Compound & Symmetry & Case & Functional & Nearest-neighbour Ru–O distance, charge state -1 [Å] & off-center distance of the Ru dopant, charge state -1 [Å] & Nearest-neighbour Ru–O distance, charge state -2 [Å] & off-center distance of the Ru dopant, charge state -2 [Å] & Nearest-neighbour Ru–O distance, charge state -3 [Å] & off-center distance of the Ru dopant, charge state -3 [Å] \\
\hline
ZrSiO4 & I41/amd & Ru on Si's site & HSE06 hybrid DFT & 1.88 & 0.00 & 1.95 & 0.01 & 1.97 & 0.94 \\